{"formula": "BaLaMg2Ru", "sg": "P4/mmm", "xc": "r²SCAN", "shortest La–Ru bond length [Å]": 2.55, "shortest Mg–Ru bond length [Å]": 2.72, "shortest Ba–Mg bond length [Å]": 3.73}